First-principles data

harmonic transition-state theory on optB88-vdW//rev-vdW-DF2 run on the reaction Ru(EtCp)2* → Ru(cyclo[C(CHCH3)CHCHCHCH])(EtCp)* + H* on Ru(0001) precovered with 1.3 (EtCp) per nm², 1.59 nm² cell (remark: the same calculation in rev-vdW-DF2 missed its lab check on clean surfaces' barriers; any barrier to entering the layer is left out; may be too fast, as any rise to the separated fragments isn't counted) finished: log10 γ (reaction probability per gas-phase collision with the surface, no blocking by the layer, 300 °C) = 0.0
harmonic transition-state theory on rev-vdW-DF2 run on the reaction MoOCl4* → MoOCl3* + Cl* on Mo(110) precovered with 5.3 Cl per nm², 1.12 nm² cell (remark: this method missed its lab check on clean surfaces' barriers; the layer rearranges into a higher form than its reference, and a lower one may exist) finished: log10 γ (reaction probability per gas-phase collision with the surface, no blocking by the layer, 300 °C) = 0.0